Simulation summary

Q: What does ωB97M-V/C-PCM//B3LYP-D4 give for the cleavage of the Si–O bond in Si(C2H5)(CH3)2-OSiH3 (a model cluster for a silylated oxide or low-k dielectric) by aqueous OH⁻ (3 additional explicit H₂O, etchant at 1 mol L⁻¹, associative reaction path) (remark: this method missed its lab check)?
A: The ΔG‡ at 25 °C (maximum rise in G from the reactants or any prior minimum) is 68.5 kJ/mol and the log10(k_Eyring/s⁻¹) per bond at 25 °C with 1 mol/L etchant is 0.8.

Task: estimate the PBE0-D3(BJ)/SMD//B3LYP-D4 result for the Cl2-induced oxidation in water of the Si–Ge linkage in a SiH2(GeH3)–GeH3 cluster representing SiGe (one-step oxidation, [etchant] = 1 M, 3 extra explicit H2O) (remark: this method missed its lab check; ωB97M-V's barriers for Ge and SiGe are far above those from measured etch rates).
Answer: ΔG‡ at 25 °C (maximum rise in G from the reactants or any prior minimum) 77.9 kJ/mol and log10(k_Eyring/s⁻¹) per bond at 25 °C with 1 mol/L etchant -0.9

Q: What does r2SCAN-D4/SMD//B3LYP-D4 give for bond-breaking attack by aqueous F⁻, with NH4⁺ present, on the Si–C bond of the low-k SiOCH model cluster Si(OSiH3)2(OH)–CH3 (3 extra explicit H2O, [preassociated etchant] = 1 M, direct route, no adduct) (remark: this method missed its lab check)?
A: The ΔG‡ at 25 °C (maximum rise in G from the reactants or any prior minimum) is 164.4 kJ/mol and the log10 of the Eyring rate constant per bond (s⁻¹) at 25 °C and 1 M preassociated etchant is -16.0.

Q: What does PBE0-D3(BJ)/SMD//B3LYP-D4 give for Ge–O bond cleavage in GeH(SiH3)2-OH (a cluster model of SiGe) by HF2⁻ in aqueous solution (3 additional explicit waters, etchant concentration 1 mol/L, associative mechanism, alternative to the lowest-energy path located) (remark: this method missed its lab check; rough, as a constrained structure stands in for a saddle)?
A: The ΔG‡ at 25 °C (maximum rise in G from the reactants or any prior minimum) is 52.3 kJ/mol.

Task: estimate the LC-ωPBE-D3(BJ)/SMD//B3LYP-D4 result for Si–N bond cleavage by H3PO4 together with H3O⁺ in the silicon nitride cluster model Si(NHSiH3)2(NH2)-NHSiH3 in aqueous solution (associative reaction path, 1 M etchant as a preformed complex, 3 added explicit waters) (remark: this method missed its lab check; ωB97M-V's Si-N barriers are far below those from measured etch rates).
Answer: ΔG‡ at 25 °C (maximum rise in G from the reactants or any prior minimum) 37.4 kJ/mol and log10 of the Eyring rate constant per bond (s⁻¹) at 25 °C and 1 M preassociated etchant 6.2

Task: estimate the LC-ωPBE-D3(BJ)/SMD//B3LYP-D4 result for the aqueous cleavage of the Si-O bond of SiF-O at a corner of the cube Si8O12, whose other corners bear H (a cluster model of SiO2) by HF2⁻ (3 additional explicit waters, etchant concentration 1 mol/L, associative mechanism, alternative to the lowest-energy path located) (remark: this method missed its lab check).
Answer: ΔG‡ at 25 °C (maximum rise in G from the reactants or any prior minimum) 59.5 kJ/mol

Q: What does ωB97M-V/SMD//B3LYP-D4 give for the reaction Si(SiH3)F2-SiH3 + OH⁻ (Si-Si cleavage, aqueous, Si cluster model) (4 additional explicit waters, etchant concentration 1 mol/L, associative mechanism, alternative to the lowest-energy path located) (remark: this method missed its lab check)?
A: The ΔG‡ at 25 °C (maximum rise in G from the reactants or any prior minimum) is 42.6 kJ/mol.

Task: estimate the PBE0-D3(BJ)/SMD//B3LYP-D4 result for Ge–Si bond cleavage in GeH2F-SiH3 (a cluster model of SiGe) by HF2⁻ in aqueous solution (3 additional explicit H₂O, etchant at 1 mol L⁻¹, alternative pathway (direct, no adduct) rather than the lowest found) (remark: this method missed its lab check; ωB97M-V's barriers for Ge and SiGe are far above those from measured etch rates).
Answer: ΔG‡ at 25 °C (maximum rise in G from the reactants or any prior minimum) 152.3 kJ/mol